DFT results

Within rev-vdW-DF2, stannite CZGS is found to have a V/N of 19 A^3/atom.
Within GLLB-SC, monoclinic ScAlSi2O7 [C2] (+0.75% (100) biaxial strain) is found to have an effective mass of electrons of 0.71 m_e.
GePdO2 [P4/mmm] was studied in DFT (PBE), where its bulk modulus B0 equals 120 GPa.
hexagonal manganese bismuth [P63/mmc] (-1.2% (0001) biaxial strain) was studied in r2SCAN meta-GGA, where its magnetic moment per atom equals 1.8 μ_B/atom. As measured, unstrained MnBi (NiAs type, P63/mmc) has a saturation moment per atom of 1.9 μB.
2H-GaAgO2 [P63/mmc] was studied in r2SCAN meta-GGA, where its ε(0) equals 11.
Within DFT (PBEsol), Rh3Pb2S2 [R-3m] is found to have a V/N of 19 A^3/atom.
Within HSE06@PBE, sibirskite (CaHBO3) is found to have a calculated bandgap of 6.7 eV.
trigonal Si8C7Ge [P3m1] was studied in GFN1-xTB (tight binding) (remark: without LO-TO splitting), where its top zone-centre optical mode equals 780 cm⁻¹.
Within DFT (PBEsol), rhombohedral CuAl3 [R-3m] is found to have a V/N of 15 A^3/atom.
Within rev-vdW-DF2, trigonal Mo4STe7 [P3m1] (-2.4% (0001) biaxial strain) is found to have an average in-plane stress (tensile positive) of -4.168 GPa.
hexagonal Ru6Ge2Si [P-6] (constrained to the Pd6Ge2Si lattice) was studied in DFT (PBE), where its magnetic moment per atom equals 0.0 μ_B/atom.
TiNiCoAl [P4mm] was studied in MACE-MPA-0 (machine-learned potential), where its G_Hill equals 63.83 GPa, its Hill-averaged Young's modulus equals 169.7 GPa, its elastic tensor component C11 equals 204.6 GPa, its elastic tensor component C12 equals 156.5 GPa, its elastic tensor component C13 equals 130.2 GPa and its elastic tensor component C33 equals 253.6 GPa.